RuIrO4 in Cmmm, #65, fluorine at the oxygen position (FO) (next to 2 Ir and 1 Ru), 1 in 16 by r2SCAN+D3(BJ)-ATM => energy of substitution -0.12 eV
ZrSnS2Te2, P substituting for S (next to 2 Sn and 1 Zr) in a sheet, 1 in 12 by DFT-HSE06 (remark: doubtful: this method may have relaxed the cell to another structure than the given one) => energy of substitution 1.48 eV
Y2AuAg3 in P4mm, #99, strontium at the yttrium position (SrY) (next to 6 Ag and 4 Au), 1 in 8 by OFR2 (remark: doubtful: it includes the strain energy of another functional's geometry) => energy of substitution 0.99 eV
TiMoAuAl in Pmmm, #47, hafnium at the titanium position (HfTi), 1 in 8 by PET-OMat-S (machine-learned potential) => energy of substitution 0.23 eV
Fe4AlSi3 in P4/mmm, #123, indium at the aluminum position (InAl), 1 in 4 by DFT-HSE06 (remark: doubtful: it includes the strain energy of another functional's geometry) => energy of substitution 3.51 eV
Si4CGe3 in Pmm2, #25, nitrogen at the carbon position (NC), 1 in 4 by PET-OMAD-S (machine-learned potential) => energy of substitution -1.59 eV
HfCoGe2 in P4/nmm, #129, tungsten at the hafnium position (WHf), 1 in 8 by rMS-RPBEl (remark: doubtful: it includes the strain energy of another functional's geometry) => energy of substitution 2.43 eV
Hf2VC3 in P-3m1, #164, boron at the carbon position (B_C) (next to 3 Hf and 3 V), 1 in 12 by MS-PBEl => energy of substitution 0.45 eV
Sr4SbTe3 in Pm-3m, #221, tin at the antimony position (SnSb), 1 in 4 by DFT-PBEsol => energy of substitution 1.01 eV
Ba2TiOF6 in Cc, Br substituting for F (site 2 of 6), 1 in 24 by DFT-PBEsol => energy of substitution 3.41 eV
kesterite Cu2ZnGeS4 in I-4, Ga substituting for Ge, 1 in 4 by optB88-vdW (remark: doubtful: it includes the strain energy of another functional's geometry) => energy of substitution -0.81 eV
akimotoite (MgSiO3) in R-3, Sn substituting for Si, 1 in 14 by r2SCAN+rVV10 (remark: doubtful: the cell isn't fully relaxed) => energy of substitution 4.31 eV
La5Ni2Sb in Fmmm, #69, silicon at the antimony position (SiSb), 1 in 4 by PET-OMat-S (machine-learned potential) => energy of substitution 1.01 eV
ordered Si3.5Ge1.5C2 in P1, #1, nitrogen at the carbon position (NC) (site 1 of 4), 1 in 8 by BEEF-vdW (remark: doubtful: it includes the strain energy of another functional's geometry) => energy of substitution -0.49 eV
Cu3Au-type Pt3Sn, lead at the tin position (PbSn), 1 in 8 by r2SCAN+rVV10 => energy of substitution 1.14 eV
AgSbS in Pnma, #62, oxygen at the sulfur position (OS), 1 in 8 by PBEsol+D3(BJ) (remark: doubtful: it includes the strain energy of another functional's geometry) => energy of substitution -0.34 eV
NbW2MoS8 in Pmm2, #25, iron at the tungsten position (FeW) (site 2 of 2), 1 in 4 by DFT-PBEsol (remark: doubtful: it includes the strain energy of another functional's geometry) => energy of substitution 2.91 eV
PdCuF6 in R-3, #148, gold at the copper position (AuCu), 1 in 4 by DFT-PBEsol => energy of substitution 2.51 eV
YPt3Ga3 in R-3, #148, strontium at the yttrium position (SrY), 1 in 4 by DFT-r2SCAN => energy of substitution 1.40 eV
Cu2CdSnS2Se2 in C2, Ga substituting for Sn, 1 in 4 by DFT-r2SCAN => energy of substitution -0.68 eV
ordered AlAs0.8Sb0.2 in Cm, #8, sulfur at the arsenic position (SAs) (site 2 of 2), 1 in 12 by DFT-HSE06 (remark: doubtful: it includes the strain energy of another functional's geometry) => energy of substitution 0.73 eV
Y8GeAs4S3 in R-3m, #166, antimony at the arsenic position (SbAs) (site 2 of 2), 1 in 8 by DFT-PBEsol => energy of substitution 1.19 eV
Nb4AlC2P in P-6m2, Ge substituting for Al, 1 in 4 by DFT-PBEsol => energy of substitution -0.13 eV
BaCaCuBiO5 in P4mm, #99, nitrogen at the oxygen position (NO) (4-fold site), 1 in 20 by MACE-MPA-0 (machine-learned potential) => energy of substitution 4.28 eV
In3Ga3N5As in Cm, #8, carbon at the nitrogen position (CN) (site 4 of 5), 1 in 15 by DFT-r2SCAN (remark: doubtful) => energy of substitution 1.11 eV
MgLa2MnO6 in R-3, #148, copper at the magnesium position (CuMg), 1 in 4 by DFT-HSE06 (remark: doubtful: it includes the strain energy of another functional's geometry) => energy of substitution 4.94 eV
Sc3NiGa3Ge2 in P31m, #157, lead at the germanium position (PbGe), 1 in 6 by DFT-PBEsol => energy of substitution 1.62 eV
Ga5AlP2As4 in Pmm2, #25, silicon at the gallium position (SiGa) (site 4 of 5), 1 in 10 by DFT-r2SCAN => energy of substitution 1.68 eV
MgY2N in P63/mmc, Ni substituting for Mg, 1 in 8 by DFT-HSE06 => energy of substitution 0.91 eV
Ag3PS4 in Pmn2_1, #31, calcium at the silver position (CaAg) (site 2 of 2), 1 in 12 by DFT (LDA) (remark: doubtful: it includes the strain energy of another functional's geometry) => energy of substitution -2.41 eV
Y2BiO2 in I4/mmm, #139, chlorine at the oxygen position (ClO), 1 in 10 by DFT-PBEsol => energy of substitution 4.19 eV
Si5C7 in Pm, #6, tin at the silicon position (SnSi) (site 5 of 5), 1 in 20 by PET-OMat-S (machine-learned potential) => energy of substitution 3.38 eV